Computed values

Q: What does PET-OMat-S (machine-learned potential) give for AsBGa<sub>5</sub>Sb<sub>5</sub> (Pmm2)?
A: The θ<sub>D</sub>^el is 236.3 K.

Q: What does DFT-PBEsol give for LaSe<sub>3</sub>Y (P3m1)?
A: The θ<sub>D</sub>^el is 178.1 K.

Task: estimate the DFT (LDA) result for CdSeSnTe (R3m).
Answer: θ<sub>D</sub>^el 205.2 K

Q: What does DFT-PBE give for MgO<sub>4</sub>Sn<sub>3</sub> (Cm)?
A: The θ<sub>D</sub>^el is 235.4 K.

Experimentally, WO3 (phase not stated) has a Debye temperature of 380 K (1 to 55 K, calorimetric, heat capacity).
Q: What does DFT (LDA) give for tetragonal tungsten(VI) oxide (P4/nmm)?
A: The θ<sub>D</sub>^el is 536.0 K.

Task: estimate the GFN1-xTB (tight binding) result for Al<sub>4</sub>GaP<sub>5</sub> (Imm2).
Answer: θ<sub>D</sub>^el 454.2 K

Q: What does DFT-PBEsol give for Ga3AlP4 (P-4m2)?
A: The θ<sub>D</sub>^el is 451.4 K.

Q: What does GFN1-xTB (tight binding) give for As<sub>2</sub>Ga<sub>7</sub>N<sub>2</sub>P<sub>3</sub> (Imm2)?
A: The θ<sub>D</sub>^el is 348.1 K.

Task: estimate the DFT-PBEsol result for AlAs<sub>2</sub>In (P3m1).
Answer: θ<sub>D</sub>^el 289.1 K

Q: What does GFN1-xTB (tight binding) give for Ga<sub>2</sub>InP<sub>3</sub> (Imm2)?
A: The θ<sub>D</sub>^el is 341.6 K.

Q: What does DFT-PBEsol give for Cd<sub>4</sub>Mg<sub>2</sub>S<sub>5</sub>Se (P3m1)?
A: The θ<sub>D</sub>^el is 235.1 K.

Task: estimate the PET-OMat-S (machine-learned potential) result for InGaAlSb3 (Imm2).
Answer: θ<sub>D</sub>^el 224.5 K

Q: What does DFT-PBEsol give for aluminium niobate (I-4m2)?
A: The θ<sub>D</sub>^el is 576.0 K.

Task: estimate the revPBE result for Al<sub>2</sub>AsSb (P3m1).
Answer: θ<sub>D</sub>^el 318.7 K

Task: estimate the PET-MAD-S 1.6 (machine-learned potential) result for In<sub>4</sub>NP<sub>2</sub>Sb (Cm).
Answer: θ<sub>D</sub>^el 266.3 K

Task: estimate the DFT-PBEsol result for C<sub>2</sub>NbTa (Pmma) (keeping the TaNbN<sub>2</sub> lattice).
Answer: θ<sub>D</sub>^el 553.1 K

Task: estimate the DFT (LDA) result for Sn2GeSi (P-4m2).
Answer: θ<sub>D</sub>^el 304.7 K

Experiment gives GaN (P63mc) a Debye temperature of 600 K (298 K).
Task: estimate the PET-OMAD-S (machine-learned potential) result for rocksalt gallium(III) nitride.
Answer: θ<sub>D</sub>^el 715.3 K

Measurements on InP (zincblende, F-43m) find a Debye temperature of 420 K (273 K, calorimetric).
Q: What does DFT-PBE give for wurtzite indium(III) phosphide (P6<sub>3</sub>mc)?
A: The θ<sub>D</sub>^el is 288.0 K.

Q: What does DFT-PBEsol give for AlBN<sub>2</sub> (P-4m2)?
A: The θ<sub>D</sub>^el is 1193 K.

Task: estimate the DFT-PBEsol result for Al<sub>2</sub>NP (P-4m2).
Answer: θ<sub>D</sub>^el 622.1 K

Experimentally, GaP (zincblende, F-43m) has a Debye temperature of 460 K (0 K).
Q: What does DFT-PBEsol give for gallium(III) phosphide (R-3m)?
A: The θ<sub>D</sub>^el is 431.5 K.

Q: What does MACE-MPA-0 (machine-learned potential) give for B2 MoW?
A: The θ<sub>D</sub>^el is 408.5 K.

Q: What does GFN1-xTB (tight binding) give for Al2PAs (C2)?
A: The θ<sub>D</sub>^el is 391.6 K.

Experimentally, PbSe (Fm-3m) has a Debye temperature of 138 K (200 K, calorimetric).
Task: estimate the GFN1-xTB (tight binding) result for B2 lead(II) selenide.
Answer: θ<sub>D</sub>^el 242.0 K

Q: What does DFT-PBE give for AlN<sub>5</sub>Sc<sub>4</sub> (C2/m)?
A: The θ<sub>D</sub>^el is 878.5 K.

Q: What does PET-MAD-S 1.6 (machine-learned potential) give for AlCd (R-3m)?
A: The θ<sub>D</sub>^el is 235.6 K.

In the lab, BaSi2 (Pnma) shows a Debye temperature of 260 K.
Q: What does DFT-PBEsol give for barium disilicide (P6/mmm)?
A: The θ<sub>D</sub>^el is 294.6 K.

In experiments on CdO (NaCl structure, Fm-3m), the Debye temperature is 255 K (diffraction, neutral-atom scattering factors, X-ray Debye-Waller factors).
Q: What does DFT-r2SCAN give for cadmium(II) oxide (F-43m)?
A: The θ<sub>D</sub>^el is 206.8 K.

Q: What does DFT (LDA) give for MnCo2Ge (Fm-3m)?
A: The θ<sub>D</sub>^el is 503.6 K.

Task: estimate the GFN1-xTB (tight binding) result for In3Ga2AlP6 (Cm).
Answer: θ<sub>D</sub>^el 324.3 K

Q: What does DFT-PBE give for CaO<sub>3</sub>Sr<sub>2</sub> (P-3m1)?
A: The θ<sub>D</sub>^el is 473.7 K.